Computed values

Formula  System  Functional  Remark  net Mo growth per cycle at 300 °C [atoms/nm²]
thermal ALD of Mo on Mo(110) from MoI4, then B2H6  doses: 10 Pa for 2 s then 100 Pa for 10 s, with 5 s purges  a mean-field microkinetic model on r²SCAN+rVV10//rev-vdW-DF2 (worse than guessing on published processes)  this model missed its lab check; self-limited growth, with solid MoB2 favoured  1.4